HSE06 predicts that a carbon–yttrium defect pair (C_{O}–Y_{Al}) in α-Al2O3 [#167] (charge -1, spin 1/2, about C1 symmetry) has a net spin on all the Al atoms of 0.03 electrons, a net spin on all the C atoms of 0.76 electrons, a net spin on all the O atoms of 0.14 electrons and a net spin on all the Y atoms of 0.07 electrons.
DD-PBE0 on HSE06 geometries predicts that substitutional manganese on the aluminum site in AlN (charge +1, spin 3/2, about Cs symmetry) has a net spin on all the Al atoms of 0.09 electrons, a net spin on all the Mn atoms of 3.03 electrons and a net spin on all the N atoms of -0.12 electrons.